DFT results

ordered In0.5Al0.25Ga0.25P0.5As0.5 (Fmm2, No. 42), Pb_Al, 1 of 4 replaced
functional: AM05
calculated widest gap near the Fermi level: 0.219 eV
calculated gap between filled and empty levels: 0.000 eV

Mg4I3Br5 (Cm)
functional: PET-OMAD-S+D3(BJ) (machine-learned potential)
formation energy: -1.63 eV per atom